Al(CH3CH(CH2)CH3)3I adsorbed on Al-terminated θ-CuAl2(001) by rev-vdW-DF2 → shortest I-Al distance (adsorbate I, surface Al) 2.77 Å, largest Al-C bond length inside the adsorbate 2.05 Å, longest C-C bond length in the adsorbate 1.55 Å, d(Al–I) in the adsorbate 2.82 Å